{"compound": "trigonal In4N2PSb", "space_group": "P3m1", "method": "HSEsol", "volume per atom [Å³ per atom]": 21}
{"compound": "orthorhombic CFLaN2", "space_group": "Cmcm", "method": "vdW-DF-C09", "formation energy from the elements [eV atom⁻¹]": -1.9}
{"compound": "ZnCuIr4Sn4", "space_group": "C2/m", "method": "HSE06", "calculated VBM–CBM gap [eV]": 0.0}
{"compound": "tetragonal AlHf3In2", "space_group": "P4/mmm", "method": "MACE-MPA-0 (machine-learned potential)", "polycrystalline shear modulus in the Voigt-Reuss-Hill approximation [GPa]": 54.93, "E_VRH [GPa]": 140.8, "C11 [GPa]": 181.0, "C12 [GPa]": 54.56, "C13 [GPa]": 83.84, "C33 [GPa]": 162.8}